Simulation summary

formula; case; experimental value; method; ionisation energy [eV]
wurtzite zinc sulfide; (10-10) surface plane, t_film = 6.7 Å; ZnS (phase not stated): ionisation energy = 7.5 eV (photothreshold); LAK; 6.38